| formula | space group | method | electron complexity factor (G0W0) | G0W0 electron effective mass along the lightest direction [m_e] | maximum eigenvalue of the G0W0 electron effective mass tensor [m_e] | assured electron Fermi-surface complexity factor Nv*K* at the G₀W₀ level | assured m*_DOS,e (G₀W₀) [m_e] |
|---|---|---|---|---|---|---|---|
| GeO | #19 | G₀W₀@r2SCAN | 1.4 | 0.38 | 1.44 | 1.4 | 0.77 |